DFT results

DFT-LDA gives V_Ca× in CaMoSiO₅ [C2/c] (32 atoms per supercell, pure elements as reference) (remark: doubtful: it includes the strain energy of another functional's geometry) an E_form of 4.93 eV.
GGA-PBEsol gives In_Ca× (14-fold site) in Ca₅InGa₂ [Fmmm] (32 atoms per supercell, pure elements as reference) an E_form of -0.16 eV.
HSE gives a neutral Ag vacancy in ScPdAuAg [I-4m2] (32-atom cell, from the pure elements) (remark: doubtful: it includes the strain energy of another functional's geometry) an E_form of 0.96 eV.
r2SCAN+rVV10 gives Co_Hf× in HfRh₂Co [P4/mmm] (32 atoms per supercell, pure elements as reference) (remark: doubtful: it includes the strain energy of another functional's geometry) an E_form of 3.23 eV.
r2SCAN+D3(BJ)+SOC predicts that V_Zr× (site 2 of 2) in ordered Hf₀.₆Zr₀.₄Se₁.₂Te₀.₈ [P3m1] (45 atoms per supercell, pure elements as reference) (remark: doubtful: it includes the strain energy of another functional's geometry) has an E_form of 5.15 eV.
vdW-DF2 gives a neutral Al vacancy (next to 1 P and 3 Sb) in InAl3P3Sb [R3m] (32-atom cell, from the pure elements) (remark: doubtful: it includes the strain energy of another functional's geometry) an E_form of 1.49 eV.
r²SCAN predicts that V_Zr× in Zr₂Ru₃PdSi₃ [Amm2] (36 atoms per supercell, pure elements as reference) has an E_form of 3.28 eV.
HSE predicts that Hᵢ× in Pb₃CdSSe₃ [P1] (32 atoms per supercell, pure elements as reference) (remark: doubtful: it includes the strain energy of another functional's geometry) has an E_form of 1.31 eV.
GGA-PBEsol predicts that V_Te× (next to 1 Mg, 2 Pb and 3 Sn) in MgPbSn₂Te₄ [P2/m] (32 atoms per supercell, pure elements as reference) has an E_form of 2.06 eV.
GGA-PBEsol gives V_Zn× (site 1 of 4) in HgZn₂SSe₂ [Pm] (24 atoms per supercell, pure elements as reference) an E_form of 2.97 eV.
GGA-PBEsol gives La_Mg× in MgLa₂Y [P4mm] (32 atoms per supercell, pure elements as reference) an E_form of 0.67 eV.
r2SCAN+SOC predicts that a neutral Hf vacancy (next to 3 Ge and 10 Hf) in Hf3Ge [P1] (32-atom cell, Hf-rich) (remark: doubtful: it includes the strain energy of another functional's geometry) has an E_form of 3.13 eV.
PET-OMat-S (machine-learned potential) predicts that Al_Sb× (site 2 of 5) in Ga₂Al₅As₂Sb₅ [R3m] (42 atoms per supercell, pure elements as reference) has an E_form of 2.14 eV.
r²SCAN gives v_Ge× (next to 2 Ge and 8 Ta) in Ta₄VGe₃ [C2/c] (32 atoms per supercell, pure elements as reference) an E_form of 1.54 eV.
MACE-MPA-0 (machine-learned potential) gives V_Ru× in Ca₂RuIr₃Si₄ [P4̄m2] (40 atoms per supercell, pure elements as reference) an E_form of 1.82 eV.
r²SCAN predicts that V_Y× in Y₂ScCu₃ [P4/mmm] (24 atoms per supercell, pure elements as reference) (remark: doubtful) has an E_form of 2.11 eV.